crystal & system & method & remark & result \\
\hline
bare (0001) surface of α-Al$_2$O$_3$ & surface Al atom (bonded to 5 O; 0.6 Å below the adsorbate-free surface's top heavy atom) beside reacted ZnEt2 (split into C2H5Zn (on O) and C2H5 (on Al)), 0.73 nm⁻² coverage & PBEsol ΔSCF on r2SCAN+rVV10 geometries & its lab check passed, but had no case like this; its calibration, in a metal, may not carry over; other products may be lower & aluminum 2p3/2 ionisation energy referred to the adsorbate-free surface's vacuum level after calibration against a single measured line 78.39 eV \\
clean NiAl(110) & surface Al atom (bonded to 6 Ni and 4 Al, and to Cl of the adsorbate; level with the adsorbate-free surface's top heavy atom) beside adsorbed atomic Cl, 1.08 nm⁻² coverage & PBEsol ΔSCF on r2SCAN+rVV10 geometries & its lab check passed, but had no case like this; its calibration, in a metal, may not carry over & Al 2p3/2 core-electron binding energy (CEBE) from E$_F$ on a scale anchored to one measured line 72.89 eV \\